Calculated properties

Formula & Case & Method & Remark & Result \\
\hline
amorphous SiO2 on an amorphous InGaZnO4 substrate (structural model 2) & Zn atom (bonded to 4 O at 1.90 to 2.09 Å; 3.2 Å from the defect's centre; 1.8 Å into the amorphous InGaZnO4 from the interface) at an O vacancy with added F (charge +1; 4.0 Å into the amorphous InGaZnO4 from the interface) in a stack & HSE06 ΔSCF & atoms' shifts narrowly missed their lab check; one small model of the interface; includes a wider rearrangement of the stack; atoms move off their sites & change in the same atom's Zn 2p binding energy on introducing the defect -0.05 eV \\
breaking of the Si–O bond by aqueous H3PO4 plus H3O⁺ in a Si(NH2)2(OH)-OSiH3 cluster representing silicon oxynitride & microsolvated by 3 additional H2O, c(preassociated etchant) = 1 mol/L, associative path & LC-ωPBE-D3(BJ)/SMD//B3LYP-D4 & this method missed its lab check & complexation free energy at 25 °C (reactant complex minus separated reactants) -19.0 kJ/mol; first transition-state free energy with respect to infinitely separated reactants (silicon–oxygen bond formation and hydrogen transfer, 25 °C) -11.5 kJ/mol; Gibbs energy change from the separated reactants to the first intermediate (adduct) at 25 °C -41.8 kJ/mol; G_rel of the 2nd TS (H transfer, 25 °C, reference: reactants at infinite separation) -20.4 kJ/mol; second-intermediate free energy referenced to the free reactants (adduct, 25 °C) -27.2 kJ/mol; G(TS3, H transfer) − G(isolated reactants) at 25 °C -16.8 kJ/mol \\
pristine TiN(100) & O atom (bonded to S, and to Ti of the surface; one of 2 alike) of intact adsorbed SO2, adsorbed at an areal density of 0.86/nm² & RPBE ΔSCF on r2SCAN+rVV10 geometries & its lab check passed, but had no case like this & O 1s binding energy (referenced to the Fermi level, calibrated to one measured line) 530.83 eV \\
elementary step CH3CH* + O* → CH3C* + OH* on Rh(100) & - & rev-vdW-DF2 & not checked against measurements & ΔE_rxn (species adsorbed separately) -0.84 eV \\
layered hexagonal ZnO co-doped with 25 cat% Li and 25 cat% Ga, held flat & unstressed, disorder represented by a single Zn24Li12Ga12O48 quasirandom cell & DFT (r2SCAN) & not checked against measurements & lattice parameter a 3.406 Å; lattice constant c 4.326 Å \\
α-cristobalite SiO2(101) surface with 4.9 single silanol groups/nm² & reaction Ge-O-H* + TiCl4 → Ge-O-TiCl3* + HCl (next cycle's ligand exchange; following O-H* + GeCl4 → O-GeCl3* + HCl and then O-GeCl3* + H2O → O-GeCl2(OH)* + HCl and then O-GeCl2(OH)* + H2O → O-GeCl(OH)2* + HCl and then O-GeCl(OH)2* + H2O → O-Ge(OH)3* + HCl; the grafted Ge is bonded to one O of the surface), simulation cell of area 1.63 nm² & transition-state theory on HSE06-D3(BJ)//r2SCAN+rVV10 with a ωB97M-V cluster correction & r2SCAN+rVV10 missed its lab check on barriers & log10 of the rate constant (s⁻¹) for reaction from the adsorbed state at 300 °C 6.6; log10 of the rate constant (s⁻¹) for reaction from the adsorbed state at 400 °C 7.6 \\
hydroxylated m-HfO2(-111) slab carrying 2.3 terminal OH and 2.3 bridging OH groups per square nanometre & reaction O-H* + AlMeCl2 → O-AlCl2* + CH4 (first ligand exchange), simulation cell of area 1.31 nm² & r2SCAN+rVV10 & - & zero-point energy correction to the activation barrier from the adsorbed state -0.11 eV; ZPE contribution to the barrier height measured from the separated reactants -0.04 eV; ZPE contribution to the adsorption energy of the intact reactant 0.07 eV; ΔZPE (separated reactants → separated products) 0.04 eV \\
zinc blende AlN co-doped with 4.17% Be and 4.17% Zr on the cation sites & unstressed, disorder represented by a single Al44Be2Zr2N48 quasirandom cell & r2SCAN+rVV10 & not checked against measurements & energy relative to the wurtzite phase 62.6 meV per formula unit \\